First-principles data

With DD-r2SCAN + one-dimensional multiphonon theory with HSE06 coupling, we obtain for a vacancy of Ge in α-quartz GeO2 in P3121 (net spin 0 μB at charge 0 and 1 μB at charge -1, in a metastable form at charge -1) (remark: one charge is never the lowest (negative U); from an extrapolated curve; such values missed their lab check badly, and real capture can be far faster) a σn (direct multiphonon, 300 K, q = 0) of 3.8e-14 cm².
With HISS + one-dimensional multiphonon theory with HSE06 coupling, we obtain for a technetium-for-zirconium substitution in monoclinic zirconium oxide in P21/c (net spin 1 μB at charge +2 and 2 μB at charge +1) (remark: the host also self-traps holes; such values missed their lab check badly, and real capture can be far faster) a direct non-radiative multiphonon capture cross-section for holes at 300 K, defect initially in charge state +1 of 4.3e-18 cm².